B20 RuSi, tungsten in an interstitial position (W_i)
functional: r2SCAN
nearest-neighbour distance dNN of W (neighbour: Ru), charge +4: 2.27 Å
nearest-neighbour distance dNN of W (neighbour: Si), charge +2: 2.30 Å

Co–Cd pair (neutral atoms, isolated), ΔE = E_pair − ΣE_atom, lowest electronic state identified
functional: scalar-relativistic r²SCAN
remark: not checked against measurements; r2SCAN's free Co atom has a configuration that isn't the lowest in CCSD(T)
interaction energy ΔE_int at 1 Å: 144.2 eV
interaction energy ΔE_int at 1.1 Å: 93.73 eV
interaction energy ΔE_int at 1.2 Å: 60.85 eV
interaction energy ΔE_int at 1.3 Å: 39.51 eV
interaction energy ΔE_int at 1.4 Å: 25.84 eV
interaction energy ΔE_int at 1.5 Å: 16.65 eV

(112) twin boundary in the monoclinic phase of HfO2
functional: PBEsol
remark: not checked against measurements; a lower structure may exist
grain boundary energy per unit area: 1.578 J m-2

a single Ag adatom at an A step (with a square microfacet) of Co(0001)
functional: RPBE
nearest-neighbor Co distance at the step foot: 2.69 Å
qB at the foot of the step: -0.07 e
absolute Hirshfeld spin moment at the foot of the step: 0.01 μB

antipolar Pbca-Hf0.5Zr0.5O2 with 18.8% of the host cations replaced by titanium, zero pressure, one Hf13Zr13Ti6O64 SQS
functional: PBEsol
remark: not checked against measurements
shortest lattice parameter of the pseudocubic cell: 4.946 Å
intermediate pseudo-cubic cell parameter: 5.012 Å
longest cell edge in the pseudocubic setting: 5.182 Å

monoclinic ZrO2, vacancy-assisted diffusion of substitutional sulfur on oxygen sites, path: the lowest for long-range travel within one plane, charge +2
functional: r2SCAN
remark: a rival form or path lies close; not checked against measurements
minimum eigenvalue of ΔPij = Pij(saddle) − ⟨Pij(ground state)⟩, averaged over orientations, P being the elastic dipole tensor (positive for expansion): -0.9 eV
second-largest eigenvalue of the migration dipole tensor P_sad − ⟨Pgs⟩, ground state averaged over its orientations, positive sign for dilation: 4.4 eV
largest principal value of the saddle-point elastic dipole tensor relative to the orientationally averaged ground-state dipole tensor (positive for lattice expansion): 11.3 eV

gas-phase dissociation GaH(NEtMe)⁻ → GaH + NEtMe⁻
functional: ωB97M-V//ωB97X-D3(BJ)
remark: not checked against measurements
energy change on dissociation at 0 K: 2.31 eV

C at the (10-12)[1-210] symmetric tilt grain boundary of hcp Ru, replacing the most tightly squeezed ruthenium atom, one solute atom for every 0.69 nm²
functional: r2SCAN
remark: this method missed its lab check
solute trapping energy relative to an interstitial site in bulk Ru, negative if trapped: 0.65 eV

aqueous Ta–N bond cleavage by HF and H3O⁺ in the TaO(OH)2-NHTaO(OH)2 cluster model of an oxidized tantalum nitride surface, microsolvated by 3 additional H2O, c(preassociated etchant) = 1 mol/L, entering ligand first adds to the metal center
functional: LC-ωPBE-D3(BJ)/SMD//B3LYP-D4
remark: this method missed its lab check; the change with temperature is unreliable; the metal has fewer neighbors than in many solids, so may react far more easily than its film; the metal may hold too few waters; ωB97M-V's barriers on metals are below measured ones; forms with a further bridge, which can be much lower, were left out
log₁₀(k_TST/s⁻¹) per bond (80 °C, [preassociated etchant] = 1 M): 4.3

clean (110)-oriented NiAl surface, surface Al atom (bonded to 6 Ni and 4 Al, and to F of the adsorbate; 0.1 Å above the adsorbate-free surface's top heavy atom; one of 2 alike) beside reacted F2 (split into 2 × F (on Al)), adsorbed at an areal density of 1.08/nm²
functional: PBEsol ΔSCF on r²SCAN+rVV10 geometries
remark: its lab check passed, but had no case like this; its calibration, in a metal, may not carry over; other products may be lower
Al 2p3/2 core-level binding energy (CLBE, Fermi-level reference, aligned to one measured peak): 72.95 eV

(100) face of bare copper, ordered monolayer of the alkyne C20H38 (R-C≡CH → RCC* + ½ H2, R = octadecyl), surface density 3.94 molecules per nm², 1 in each cell
functional: BEEF-vdW on rev-vdW-DF2 geometries
remark: not checked against measurements
average reaction energy per adsorbate (uncoated surface and gas as reference, negative = favourable): -1.73 eV
φ (uncoated substrate): 4.73 eV

Σ7 (41-50) twin boundary in WC-type WC
functional: PBEsol
remark: not checked against measurements
work of separation of the interface: 5.11 J m-2